| Crystal | Case | Method | Remark | ¹⁷O quadrupole coupling C_Q (eQV_zz/h) [MHz] |
|---|---|---|---|---|
| amorphous Ga-Zn-O with Ga:Zn = 1:1 | O atom (bonded to 1 Ga and 2 Zn; 2.60 Å from the defect) at interstitial H (charge -1; as H on metal; nearest metals Zn at 1.7 Å, Ga at 1.8 Å, Zn at 2.6 Å, Ga at 2.7 Å and Zn at 2.7 Å) | LAK on r²SCAN geometries | such values missed their lab check; a learned potential made the glass; usually not the lowest form at this charge; the sign means little, as η is near 1 | -3.14 |